- (0001)-oriented 4H-Ge surface, H-terminated 20.0 Å slab: PBE distance between the film's outermost nuclei other than H 17.34 Å, shortest distance between two atoms other than H 2.477 Å
- C in Fd-3m, (110) surface, 10.1 Å film, hydrogen-capped: PBEsol distance between the film's outermost nuclei other than H 8.755 Å, shortest distance between two atoms other than H 1.519 Å
- (110)-oriented zinc blende Si0.5Ge0.5 surface, H-terminated 3.9 Å slab: PBEsol distance between the film's outermost nuclei other than H 1.911 Å, shortest distance between two atoms other than H 2.376 Å
- diamond cubic Si in Fd-3m, (111) surface, 15.8 Å film, hydrogen-capped: PBE distance between the film's outermost nuclei other than H 13.35 Å, shortest distance between two atoms other than H 2.358 Å
- (110)-oriented 3C-SiC surface, H-terminated 4.6 Å slab: r2SCAN distance between the film's outermost nuclei other than H 3.047 Å, shortest distance between two atoms other than H 1.864 Å
- (110)-oriented zinc blende SnC surface, H-terminated 10.7 Å slab: PBEsol distance between the film's outermost nuclei other than H 8.878 Å, shortest distance between two atoms other than H 2.155 Å
- (0001)-oriented hexagonal Sn surface in P63/mmc, No. 194, H-terminated 3.8 Å slab: PBEsol distance between the film's outermost nuclei other than H 0.836 Å, shortest distance between two atoms other than H 2.794 Å
- Si2GeSn in Pmma, (100) surface, 4.0 Å film, hydrogen-capped: LDA distance between the film's outermost nuclei other than H 2.070 Å, shortest distance between two atoms other than H 2.333 Å